First-principles data

Sr5Ga2Bi (Fmmm), Si substituting for Ga, 1 in 8; rev-vdW-DF2; near-Fermi-level density of states (DOS, window half-width ≈ 0.4 eV) 0.790 states/eV per atom
Mo₁₂IrNiAl₂ (Pmm2), neutral nitrogen interstitial, calculated in a cell of 32 atoms; DFT (r2SCAN); near-Fermi-level density of states (DOS, window half-width ≈ 0.4 eV) 0.698 states/eV per atom